Computed values

- NiTi4Hf in #123: r²SCAN formation energy from the elements -0.08 eV/atom
- Ga3Ir4Mn in #47: r²SCAN average QTAIM charge of Mn 0.98 e, average QTAIM charge of Ir -0.90 e, average QTAIM charge of Ga 0.88 e
- TiBaCsF6 in #74: r²SCAN+U theoretical minimum direct band gap 1.94 eV
- GdCs3Sb2O6 in #164: r²SCAN m*_DOS (electrons) 2.8 mₑ, effective density of states for electrons at T = 300 K 1.2e+20 per cm³, ΔE to next CB (same spin) 0.00 eV, separation between Ec↑ and Ec↓ 0.03 eV, hole effective mass mp* 1.1 mₑ, m*_DOS,h 0.69 mₑ